{"compound": "COS", "space_group": "R3m, No. 160", "system": "at a pressure of 2 GPa", "method": "LDA", "minimum optical phonon frequency ω_min at the Γ point (imaginary modes negative) [cm⁻¹]": 151.2}
{"compound": "GaAgLiBO₄", "space_group": "I4̄, No. 82", "method": "SevenNet-l3i5 (machine-learned potential)", "minimum optical phonon frequency ω_min at the Γ point (imaginary modes negative) [cm⁻¹]": 87.09}